Calculated properties

When Ruddlesden-Popper Sr5Ti4O13 ((001) film at +1% biaxial strain, space group Cmc21, the ideal Ruddlesden-Popper cell's axes a ≤ b, single domain at 0 K and fixed strain) is calculated with r2SCAN+rVV10 with PBEsol's Born charges and ε∞ (remark: this method missed its lab check; functionals disagree on how polar it is; the cell is polar, so this may be a frozen ferroelectric's response; its symmetry isn't settled), the smallest principal component of the static permittivity tensor is 41.1, the intermediate principal component of the diagonalized static dielectric tensor is 169 and the largest eigenvalue of the static dielectric tensor is 298. We ran r2SCAN+rVV10 with PBEsol's Born charges and ε∞ on AgTaO$_{3}$ crystallized in a perovskite lattice (R-3c symmetry, cell clamped at its zero-stress size and shape, pseudocubic a ≤ b ≤ c, single domain, T = 0 K) (remark: this method missed its lab check; the soft mode is very sensitive to the pseudopotentials) and found that its smallest principal component of the static permittivity tensor is 175, its intermediate principal component of the diagonalized static dielectric tensor is 180 and its largest eigenvalue of the static dielectric tensor is 307. We ran r2SCAN+rVV10 with PBEsol's Born charges and ε∞ on perovskite SrHfO3 ((001) film at -1% biaxial strain, space group P21/m, pseudocubic axes a ≤ b, single domain at 0 K and fixed strain) (remark: not checked against measurements) and found that its smallest principal component of the static permittivity tensor is 23.2, its intermediate principal component of the diagonalized static dielectric tensor is 25.4 and its largest eigenvalue of the static dielectric tensor is 29.9. When rutile-structured TiO$_{2}$ with 1 strontium substituted for titanium and 1 missing oxygen atom per 8 formula units (lowest-energy ordering found, stress-free Cm structure, ideal rutile setting with a ≤ b, clamped single-domain response at 0 K) is calculated with GGA-PBEsol (remark: the same calculation in r2SCAN+rVV10 missed its lab check; a very soft mode makes the permittivity uncertain along one axis; undoped rutile TiO2 comes out much too soft), the smallest principal component of the static permittivity tensor is 11.9, the intermediate principal component of the diagonalized static dielectric tensor is 28.5 and the largest eigenvalue of the static dielectric tensor is 48.5. We ran r2SCAN+rVV10 with PBEsol's Born charges and ε∞ on rutile TiO2 with 1 Hf for Ti in 16 formula units (stress-free, space group Fmmm, the ideal rutile cell's axes a ≤ b, single domain at 0 K and fixed strain) (remark: this method missed its lab check; a very soft mode makes the permittivity uncertain along one axis; functionals disagree over twofold along one direction; functionals disagree on whether it's polar; undoped rutile TiO2 comes out much too soft) and found that its smallest principal component of the static permittivity tensor is 480, its intermediate principal component of the diagonalized static dielectric tensor is 910 and its largest eigenvalue of the static dielectric tensor is 1120. When perovskite SrTiO3 with 1 Mg for Ti and 1 W for Ti in 4 formula units (lowest arrangement found, stress-free, space group P-1, pseudocubic axes a ≤ b ≤ c, single domain at 0 K and fixed strain) is calculated with r2SCAN+rVV10 with PBEsol's Born charges and ε∞ (remark: this method missed its lab check; functionals disagree over twofold along one direction; its symmetry isn't settled; omits the quantum motion that keeps real SrTiO3 non-polar), the smallest principal component of the static permittivity tensor is 129, the intermediate principal component of the diagonalized static dielectric tensor is 167 and the largest eigenvalue of the static dielectric tensor is 174. We ran LDA on perovskite SrTiO3 ((111) film at -1% biaxial strain, space group P-1, pseudocubic axes a ≤ b ≤ c, single domain at 0 K and fixed strain) (remark: the same calculation in r2SCAN+rVV10 missed its lab check; functionals disagree over twofold along one direction; functionals disagree on whether it's polar; the soft mode is very sensitive to the pseudopotentials; omits the quantum motion that keeps real SrTiO3 non-polar) and found that its smallest principal component of the static permittivity tensor is 244, its intermediate principal component of the diagonalized static dielectric tensor is 255 and its largest eigenvalue of the static dielectric tensor is 408. We ran GGA-PBEsol on rutile TiO$_{2}$ codoped with 1 Sr_Ti and 2 F_O per 8 f.u. (stress-free orthorhombic cell (Imm2), most stable ordering examined, axes of the rutile prototype with a ≤ b, constant-strain values for one domain at 0 K) (remark: the same calculation in r2SCAN+rVV10 missed its lab check; undoped rutile TiO2 comes out much too soft) and found that its smallest principal component of the static permittivity tensor is 13.2, its intermediate principal component of the diagonalized static dielectric tensor is 32.5 and its largest eigenvalue of the static dielectric tensor is 60.9.